DFT results

According to GGA-PBEsol, TiZnPb2 in #123 has a density of 10.27 g/cm³, a mean distance to the nearest neighbour of 3.035 Å, a lattice constant a of 5.145 Å, a lattice constant c of 3.222 Å and a mean distance from the Pb site to its 12 nearest neighbours of 3.167 Å.

At the r²SCAN level, ScSn2TaO6 in #123 shows a density of 6.976 g/cm³, a mean distance to the nearest neighbour of 2.135 Å, a lattice constant a of 4.039 Å, a lattice constant c of 8.163 Å and a mean distance from the Sn site to its 12 nearest neighbours of 2.878 Å.